Task: estimate the r²SCAN result for Cu4SbCo3O8 (space group R-3m).
Answer: largest atomic spin magnetic moment 2.730 Bohr magnetons

Q: What does HSE06 give for layered double perovskite BaLaCo₂O₆?
A: The largest atomic spin magnetic moment is 2.880 Bohr magnetons.

Task: estimate the PBE+U result for the gadolinium gallium germanide Gd₂Ga₂Ge₅ (space group C2/m).
Answer: largest atomic spin magnetic moment 6.930 Bohr magnetons

Q: What does PBEsol give for a 2D sheet of manganese bismuth telluride MnBi₂Te₄ (+6% biaxial strain in its plane)?
A: The largest atomic spin magnetic moment is 4.221 Bohr magnetons, the elastic strain energy is 42.70 meV per atom and the average in-plane stress (tensile positive) is 4.586 N/m.